{"compound": "3C-silicon carbide", "system": "As atom occupying a C lattice site, q = +1", "method": "hybrid DFT (HSE06)", "distance from As to Si (the 4 nearest Si) [Å]": 2.18, "stretching force constant between As and Si (the 4 nearest Si) [eV/Å²]": 16.2}
{"compound": "diamond cubic silicon", "space_group": "Fd-3m", "system": "As at an interstitial site, q = +1", "method": "DFT (r2SCAN)", "distance from As to Si (the nearest Si) [Å]": 2.36, "stretching force constant between As and Si (the nearest Si) [eV/Å²]": 7.6, "distance from As to Si (the 2nd nearest Si) [Å]": 2.41, "stretching force constant between As and Si (the 2nd nearest Si) [eV/Å²]": 5.5, "distance from As to Si (the 3rd to 4th nearest Si) [Å]": 2.47, "stretching force constant between As and Si (the 3rd to 4th nearest Si) [eV/Å²]": 4.6}